{"formula": "HF-mediated hydrolytic cleavage of the silicon–hydrogen bond of Si(SiH₃)₃-H (a molecular model of silicon) in water", "case": "3 further explicit waters, etchant at 1 mol/L, associative path", "xc": "PBE0-D3(BJ)/SMD//B3LYP-D4", "remark": "this method missed its lab check; in ωB97M-V/SMD it lies below a neighboring minimum, so is no barrier from that side", "G(TS2) − G(separated reactants) for the Si–H bond-breaking and H-transfer step at 25 °C [kJ mol⁻¹]": 119.6}
{"formula": "a free-standing (011) film of 3 cation layers cut from non-polar orthorhombic (Pbcn) Hf0.5Zr0.5O2", "case": "indexed on a 4.9 × 5.7 × 5.2 Å cell, Hf and Zr in alternate planes, bare", "xc": "one-shot HSE06 on r2SCAN+rVV10 orbitals and geometries", "remark": "not checked against measurements", "E_rel of the parent crystal (reference: bulk monoclinic P21/c) [meV per cation]": 82.2}
{"formula": "indium mononitride (InN)", "sg": "P6₃mc", "case": "1/3[11̄00](0001) slip, in the glide set, under 3% tensile strain along the plane's normal, counting the work against that constant stress", "xc": "LDA on r2SCAN geometries", "remark": "not checked against measurements", "γ_us (normal relaxation only) [mJ/m²]": 1320, "generalized stacking fault energy (GSFE) at the end of the slip path, relaxed only normal to the fault plane [mJ/m²]": 51.1}
{"formula": "C", "sg": "Fd-3m", "case": "O on C's site next to a vacancy of C, charge 0, spin 1, about C3v symmetry", "xc": "r2SCAN on HSE06 geometries", "remark": "such values missed their lab check; not corrected for spin contamination", "axial ZFS D_SS from the spin-spin interaction alone [MHz]": 3396, "magnitude of the zero-field splitting parameter E (spin-spin contribution only) [MHz]": 0.00}
{"formula": "amorphous InGaZnO4 of low density (5.53 g/cm³)", "case": "In atom (bonded to 5 O at 2.06 to 2.25 Å), defect-free, quenched sample 7", "xc": "DFT (r2SCAN)", "remark": "such values missed their lab check, which had only other elements; a learned potential made the glass", "C_Q (e²qQ/h) of ¹¹⁵In [MHz]": 139, "EFG tensor asymmetry": 0.50}
{"formula": "Re segregant at the N-terminated Mo(110)/TiN(111) coincidence interface", "case": "substituting for Mo 2.9 Å from the interface plane, one solute atom per 0.98 nm², matched at 14:13 surface cells, rotated by 0.8°, TiN strained by 0.2% and -2.7%", "xc": "DFT (r2SCAN)", "remark": "not checked against measurements; an idealized interface, with no sites tried inside the TiN", "impurity segregation energy with respect to the substitutional position in bulk Mo (negative = attractive) [eV]": -0.21}
{"formula": "alpha-aluminium oxide", "case": "P-on-Al substitution (P(Al)), charge +2, atom: O with 1 P at 1.69 Å and 3 Al at 1.96 to 2.24 Å, 1.7 Å from the defect", "xc": "HSE06 ΔSCF on r2SCAN geometries", "remark": "such values missed their lab check", "O 1s core-electron binding energy shift (ΔCEBE) relative to the pristine lattice [eV]": 1.69}
{"formula": "gallium mononitride (GaN)", "case": "Ti-on-Ga substitution (Ti(Ga)), charge 0, spin 1/2, about Cs symmetry, nucleus: N with 3 Ga at 1.93 to 1.96 Å and 1 Ti at 1.99 Å, 1.99 Å from the atom with the most spin", "xc": "hybrid DFT (HSE06)", "principal component of A(¹⁴N) with the smallest absolute value [MHz]": -3.07, "¹⁴N A-tensor eigenvalue of intermediate magnitude [MHz]": -3.73, "¹⁴N HFC tensor principal value of greatest magnitude [MHz]": -4.30, "core polarisation term of the ¹⁴N isotropic HFCC [MHz]": 0.64}
{"formula": "O at the Rh(111)/TiN(111) coincidence interface with N-terminated TiN", "case": "substituting on the most compressed Rh site, one solute atom per 1.00 nm², matched at 16:13 surface cells, rotated by 13.9°, TiN strained by -0.4% and -0.4%", "xc": "DFT (r2SCAN)", "remark": "not checked against measurements; an idealized interface, with no sites tried inside the TiN", "solute binding energy relative to an interstitial site in bulk Rh, negative if bound [eV]": -0.82}
{"formula": "AsGaIn≡As• near Al₂O₃ on As-terminated In₀.₅Ga₀.₅As(001)", "case": "1.4 Å into the In0.5Ga0.5As from interface 2, the lower As-terminated (001) face of In0.5Ga0.5As against Al2O3, total charge 0, reaction: As• + NH3 → As-NH2 + H", "xc": "DFT (r2SCAN)", "remark": "one path at one site in one model; the bonds that change differ from those named; the released atom ends up bonded, not free; not checked against measurements", "forward reaction barrier [eV]": 0.91}
{"formula": "amorphous Si3N4 with 4.3 NH2 and 4.3 NH per nm²", "case": "reaction N-H* + MoCl5 → N-MoCl4* + HCl at a full inhibitor layer of butanoic acid (bound by nPrCOOH + NH2* → C4H7O2* + NH3; 4.3 per nm²), less one molecule per cell,, 1.16 nm² cell", "xc": "r2SCAN+rVV10", "remark": "not checked against measurements; from a constrained structure, not a true saddle; its edge-sharing tetrahedra may be unusually reactive; one patch of a glass that a learned potential made; the slab has a lower form; the true top may be higher", "transition-state level, with the zero of energy at the separated reactants [eV]": 0.28, "activation barrier relative to the adsorbed state [eV]": 1.29, "ΔE_TS = E_TS(with inhibitor) − E_TS(without inhibitor), best site on each surface [eV]": 1.28}
{"formula": "interstitial H in non-crystalline In-Ga oxide of metal ratio In:Ga = 2:1", "case": "charge -1, as a hydroxyl whose O is bonded to Ga at 1.92 Å, In at 2.11 Å, with the next O 2.19 Å from H", "xc": "DFT (r2SCAN)", "remark": "a learned potential made the glass; this method's wavenumbers just missed their lab check", "ω(O-H), harmonic stretch [cm^-1]": 3686, "R_O-H [angstrom]": 0.967, "Bader atomic charge of H [e]": 0.57}
{"formula": "clean (110) surface of GaSb", "case": "reaction Be (adatom) + Ga (top layer) → Be (top layer) + Ga (adatom) (an adatom's exchange into the top layer), 1.58 nm² cell", "xc": "transition-state theory on HSE06-D3(BJ)//r2SCAN+rVV10", "remark": "not checked against measurements", "log10 of the rate constant in s⁻¹ at 400 °C": 11.1, "log10 of the rate constant in s⁻¹ at 550 °C": 11.4, "log10 of the rate constant in s⁻¹ at 700 °C": 11.6}
{"formula": "P2 surface species on an Al₃Ta(110) slab with aluminum termination", "xc": "RPBE//rev-vdW-DF2", "remark": "the same calculation in rev-vdW-DF2 missed its lab check", "E_f (vs. PH₃(g), H₂(g)) [eV]": -1.44}
{"formula": "one Mn atom on free-standing monolayer 1T-TiS2 with two S vacancies, one in each face and as close as they can be", "xc": "HSE06+rVV10 on r2SCAN+rVV10 geometries", "remark": "not checked against measurements; the empty opening is metastable", "through-plane migration barrier across the sheet from the landing site [eV]": 1.43}
{"formula": "the gas-phase ion-pair formation e⁻ + GeCl3(NC4H8) → GeCl3⁻ + NC4H8⁺ (rearranged) + e⁻", "case": "ligand: pyrrolidino", "xc": "ωB97M-V//ωB97X-D3(BJ)", "remark": "not checked against measurements", "thermochemical threshold at 0 K [eV]": 4.35}
{"formula": "S adsorbed on Cu(110)", "case": "1.8 S atoms/nm², most stable site", "xc": "r2SCAN+rVV10 on rescaled rev-vdW-DF2 geometries", "remark": "the same calculation in rev-vdW-DF2 missed its lab check on pure metals", "binding energy of S on the surface with respect to gaseous H₂S − H₂ (negative when exothermic) [eV]": -1.90}
{"formula": "O-adsorbed Al(111) (θ = 3.6 O/nm², initially adsorbate-free surface)", "case": "removal of one surface atom as Al(g), 0.83 nm² cell", "xc": "RPBE//r2SCAN+rVV10", "remark": "not checked against measurements; an upper bound", "energy cost of removal at the easiest site found, with any ligands abstracted from the surface [eV]": 4.11}
{"formula": "HfO2/SiO2 on Si(001) (model 2)", "case": "Si atom (bonded to 4 O at 1.59 to 1.64 Å; 2.0 Å into the amorphous SiO2 from the SiO2/HfO2 interface nearest the channel's upper face) in a stack", "xc": "PBEsol ΔSCF on HSE06 geometries", "remark": "atoms' shifts narrowly missed their lab check; one small model of the interface; the frozen core made Si's shifts 12% too large in test molecules; includes this model's interface dipole", "Si 2p binding energy shift relative to the average inside the Si layer [eV]": 3.99, "initial-state Si 2p core-level shift with respect to the average line position in the Si interior [eV]": 1.88, "screening contribution to the Si 2p binding energy shift relative to the average in the interior of the Si layer [eV]": 2.11}
{"formula": "Ir₃Li", "sg": "Imm2", "case": "r2SCAN structure, axes a < c < b", "xc": "DFT (r2SCAN)", "ballistic-limit conductance per cross-sectional area, current crossing the (001) plane [×10¹⁵ S/m²]": 0.835, "ballistic-limit conductance per cross-sectional area, current crossing the (100) plane [×10¹⁵ S/m²]": 1.17, "ballistic-limit conductance per cross-sectional area, current crossing the (010) plane [×10¹⁵ S/m²]": 0.707, "ballistic-limit conductance per cross-sectional area, current crossing the (110) plane [×10¹⁵ S/m²]": 1.15, "ballistic-limit conductance per cross-sectional area, current crossing the (101) plane [×10¹⁵ S/m²]": 1.10, "ballistic-limit conductance per cross-sectional area, current crossing the (011) plane [×10¹⁵ S/m²]": 0.840}
{"formula": "bulk solid PbF₂", "sg": "Fm-3m", "case": "etch reaction PbF2(s) + Hhfac(g) → PbF(hfac)(g) + HF(g)", "xc": "rev-vdW-DF2//r2SCAN+rVV10", "remark": "only r2SCAN+rVV10 has a lab check's verdict", "overall energy of reaction per atom etched [eV]": 1.88}
{"formula": "the gas-phase dissociative electron attachment e⁻ + MeCH=NH → CH3CNH + H⁻", "case": "parent molecule: ethanimine", "xc": "r2SCAN-D4//ωB97X-D3(BJ)", "remark": "not checked against measurements", "thermochemical threshold at 0 K [eV]": 3.16}
{"formula": "gaseous 4-NCC6H4NH2", "case": "name: 4-aminobenzonitrile", "xc": "B2GP-PLYP-D3(BJ)//ωB97X-D3(BJ)", "remark": "spin-contaminated", "IP_vert [eV]": 8.49, "adiabatic IP [eV]": 8.27}
{"formula": "dissociation of adsorbed AlH₃ into adsorbed AlH₂ and H on Ru(0001)", "xc": "harmonic transition-state theory on r2SCAN+rVV10//rev-vdW-DF2", "remark": "the same calculation in rev-vdW-DF2 missed its lab check on barriers", "log₁₀ of the forward rate constant k_f (s⁻¹) at 200 °C": 13.0, "log₁₀ of the forward rate constant k_f (s⁻¹) at 300 °C": 13.1, "log₁₀ of the forward rate constant k_f (s⁻¹) at 400 °C": 13.1, "log10 of the backward rate constant in site⁻¹ s⁻¹ at 300 °C and unit coverages": 12.8, "log10 of the reactive sticking coefficient at 300 °C": 0.0}
{"formula": "in-layer Te interstitial in free-standing GaTe monolayer", "xc": "hybrid DFT (HSE06)", "remark": "the same atoms are lower as another defect; not checked against measurements", "binding energy of the free neutral atom to the sheet (positive if bound) [eV]": 0.86}
{"formula": "isobutane adsorbed on α-cristobalite SiO2(101) with 4.9 single silanols per nm²", "case": "coverage 0.61 per nm², intact", "xc": "r2SCAN+rVV10", "nearest nonbonded approach of adsorbate H to surface H [angstrom]": 2.15}
{"formula": "HfO₂:Ca (Pca2₁, 3.12% cation-site substitution, 1.56% of O sites vacant for charge balance)", "case": "clamped to the polar phase's (001) plane at +1% biaxial strain, in its own lowest orientation, one quasi-random Hf31CaO63 cell", "xc": "HSE06 on r2SCAN+rVV10 geometries", "remark": "not checked against measurements", "energy of the highest filled state with respect to the polar Pca2_1 film's, with the anions as the alignment reference [eV]": -0.02, "conduction band edge relative to that of the polar Pca21 film, with levels aligned at the anions [eV]": 0.03}
{"formula": "gas-phase reaction Ge(NCO)4 → Ge(NCO)3 + NCO", "xc": "PBE0-D3(BJ)", "remark": "not checked against measurements", "ΔH_diss(298 K) of the bond [kJ mol⁻¹]": 390.0, "reaction entropy at a temperature of 298 K and a pressure of 1 bar [J/(mol K)]": 182}
{"formula": "Al(CH₃)₂Cl* + IrCl(CO)₃* -> Al(CH₃)₂Cl₂* + Ir(CO)₃* on Al/Ir-terminated IrAl (110)", "xc": "RPBE//rev-vdW-DF2", "remark": "this method puts whole depositions too far uphill", "energy change of the surface reaction, each species adsorbed on its own [eV]": -0.10}
{"formula": "individual nitrogen atom on otherwise adsorbate-free W₂N(001) with a tetragonal β-Mo₂N-type lattice", "xc": "transition-state theory on r2SCAN+rVV10 with rev-vdW-DF2's prefactor", "remark": "this method missed its lab check on barriers; the adatom is metastable, as it's lower once it enters or rearranges the surface; the slab's magnetism may be an artefact; the surface is metastable, as it has a lower form", "single-path hopping rate in the most favorable direction at 25 °C [s⁻¹]": 33, "single-path hopping rate in the most favorable direction at 100 °C [s⁻¹]": 7100, "single-path hopping rate in the most favorable direction at 250 °C [s⁻¹]": 3.2e+06, "single-path hopping rate in the most favorable direction at 400 °C [s⁻¹]": 9.2e+07}
{"formula": "Si–H bond cleavage in the silicon cluster model SiH(SiH₃)₂-H by OH⁻ in aqueous solution", "case": "3 further explicit waters, etchant at 1 mol/L, associative path", "xc": "ωB97M-V/SMD//B3LYP-D4", "remark": "this method missed its lab check", "electronic energy ΔE of the prereaction complex referenced to the free reactants [kJ mol⁻¹]": -21.0, "E_el(TS1, Si-O formation) − E_el(separated reactants) [kJ mol⁻¹]": -22.5, "electronic energy of adduct IM1 with respect to the separated reactants [kJ mol⁻¹]": -30.8, "electronic energy of TS2 (Si-H bond cleavage) relative to the separated reactants [kJ mol⁻¹]": 6.9, "E_el(INT2, bond cleaved, new group on the center) − E_el(separated reactants) [kJ mol⁻¹]": 5.0, "ΔE(TS3, H transfer) relative to isolated reactants [kJ mol⁻¹]": 8.9}
{"formula": "interstitial H near the interface of GeO2 on Ge(001)", "case": "6.3 Å into the Ge from interface 1, bonded to 2 Ge at charge +1, bonded to 1 Ge at charge -1", "xc": "hybrid DFT (HSE06)", "remark": "one site in one model; a metastable level; its depth differs with its charge; this method missed its lab check; includes rebonding", "ε_vert(0→-1) − E_V(Ge) [eV]": 0.33, "reorganization energy in the final charge state, q = 0 → -1 [eV]": 0.19, "mass-weighted structural difference between the equilibrium geometries in charge states 0 and -1 [amu^½ Å]": 8.3}